1. Co3Ag [P-6m2], Mg dopant on an Ag site (Mg_Ag), 1 of 9 replaced: r2SCAN+rVV10 (remark: doubtful: the cells may differ in a second way, such as a distortion that only some of them made, so their differences needn't come from the stated change) average DOS within approximately ±0.4 eV of the Fermi level 0.759 states/eV per atom, total magnetization of the cell 50.22 μB, maximum spin magnetic moment on a single atom 2.036 μB
2. ZnAl2O4 spinel, Ru dopant on a Zn site (Ru_Zn), 1 of 4 replaced: r2SCAN+rVV10 total magnetization of the cell 4 μB, maximum spin magnetic moment on a single atom 2.657 μB
3. MgCdSn4O6 [Cm], neutral Sn vacancy (V_Sn) (site 4 of 4), periodic cell with 36 atoms: HSE06+D3(BJ) theoretical HOMO-LUMO energy gap ΔEHL 1.219 eV
4. GdNbO4 [P2/c]: PBEsol average bond length from Nb to its 6 closest atoms 2.024 angstrom